Simulation summary

Formula  Case  Theory  Remark  Average Bader charge on added H atoms coordinated to 1 O [e]  Mean H-O bond length for added H bonded to 1 O [Å]
a rearranged form of bare monoclinic HfO2(001), after adsorbing 5.7 HF per nm²  1.05 nm² cell  r2SCAN+rVV10  a rebuilt layer, which a real surface needn't reach  0.63  0.971